{"formula": "TlCaI₃", "sg": "Cmcm", "xc": "r²SCAN+rVV10", "energy of formation [eV per atom]": -1.41}
{"formula": "t-sodium thioantimonate", "xc": "r²SCAN", "energy of formation [eV per atom]": -0.94}
{"formula": "InGaS₃", "sg": "Cc", "xc": "r²SCAN", "energy of formation [eV per atom]": -0.79}
{"formula": "YTeBr", "sg": "Pmmn", "xc": "rev-vdW-DF2", "energy of formation [eV per atom]": -1.64}
{"formula": "Li₂PtAs", "sg": "F-43m", "xc": "r²SCAN", "energy of formation [eV per atom]": -0.70}
{"formula": "AgCdSb₂O₇", "sg": "P-4m2", "xc": "r²SCAN", "energy of formation [eV per atom]": -1.29}
{"formula": "BC2N", "sg": "R3m", "xc": "r²SCAN", "energy of formation [eV per atom]": -0.40}
{"formula": "AcGaO3", "sg": "R-3c", "case": "no spin", "xc": "r²SCAN", "energy of formation [eV per atom]": -2.96}